## 4H-carborundum, O$_{C}$-Mg$_{Si}$ complex, 4H, charge state -1, S = 1/2, hexagonal C and quasi-cubic Si sites, approximately Cs symmetry
DD-PBE0 on HSE06 geometries results
net spin on all the C atoms: 0.27 electrons
net spin on all the Mg atoms: 0.00 electrons
net spin on all the O atoms: 0.03 electrons
net spin on all the Si atoms: 0.69 electrons